NiSi2 [Fm-3m], Ag on Ni's site; RPBE on r²SCAN geometries (remark: not checked against measurements); solution energy (against bulk Ag and bulk Ni): 3.37 eV
C [Fd-3m], Al_{C}–Mg_{C} complex, charge +1, spin 1, about C3v symmetry, nucleus: Mg with 6 C at 1.99 to 2.25 Å and 1 Al at 2.12 Å, part of the defect, 1.99 Å from the atom with the most spin; DD-PBE0 on HSE06 geometries (remark: the isotropic part lacks core polarization); isotropic ²⁵Mg hyperfine coupling a: 12.4 MHz; axial ²⁵Mg hyperfine coupling b (A∥ = a + 2b): 1.69 MHz
As dangling bond (back-bonded to two Ga and one In) near the Al2O3/In0.5Ga0.5As(110) interface, 1.0 Å into the In0.5Ga0.5As from interface 1, the upper (110) face of In0.5Ga0.5As against Al2O3, total charge 0, reaction: among the atoms of As• + HF, a step that breaks As-H and forms As-H; r²SCAN+rVV10 (remark: one path at one site in one model; a more direct path may be much lower; not checked against measurements); reverse barrier: 2.19 eV
SiH3SiHSiH3 adsorbed on Si-terminated MnP-type RhSi(011) (axes b < a < c) precovered with 4.4 PF3 per nm², 1.58 nm² cell; optB88-vdW//rev-vdW-DF2 (remark: the same calculation in rev-vdW-DF2 missed its lab check on clean surfaces; an adsorbed state may be short-lived; an adsorbate has partly split); change in adsorption energy from the clean surface (positive if weaker): 1.64 eV
otherwise H-saturated Ge(001)(2×1), reaction Si2H6(g) → SiH3* + SiH3* (dissociative adsorption; SiH3 goes to the Ge atom and SiH3 to the Sn atom) at neighbouring atoms of two dimers in one row (bare Ge and bare Sn), 2.56 nm² slab cell; r²SCAN+rVV10; length of the new Si-Ge bond in the product: 2.37 Å; length of the new Si-Sn bond in the product: 2.58 Å
RuSi [Pm-3m], added Ta atom, having taken the site of one Si, which it pushed off; r2SCAN; magnetic moment of Ta: 0 μB; relaxation volume: 32.6 Å³; shortest Ta-Si distance: 2.61 Å; shortest Ta-Ru distance: 2.66 Å
bare Nb(110) surface, ordered monolayer of the carboxylic acid C13H26O2 (R-COOH → RCOO* + ½ H2, R = dodecyl), 5.21 molecules per square nanometre, with 2 in the computational cell; r²SCAN+rVV10 on rev-vdW-DF2 geometries (remark: not checked against measurements; a carboxylate has bent over, and binds through its carbon too); reaction energy per molecule (from the uncoated surface and the gas, negative if favourable): -4.16 eV
the aqueous cleavage of the Si-Ge bond of Si(OH)2-Ge on an edge of a ten-atom cage cut from silicon and capped with H, as on a (100) face, with Si elsewhere (a cluster model of SiGe) by water, 3 further explicit waters, in pure water, associative path; PBE0-D3(BJ)/SMD//B3LYP-D4 (remark: this method missed its lab check); Gibbs energy of the product complex relative to the separated reactants (25 °C): -37.7 kJ/mol